Crystal, Case, Theory, Remark, Relative change in ideal tensile strength σ_max from the clean-boundary value [%]
Zn substituting for Cu at the Σ5 (210)[001] symmetric tilt grain boundary in fcc Cu, "one Zn atom per 0.14 nm² of boundary, pulled along its normal at 0 K with the lateral lattice held, 30-site bicrystal 3.6 Å across at its narrowest with boundaries 12 Å apart", RPBE, not checked against measurements; too small to tell from the scatter between runs, -8.7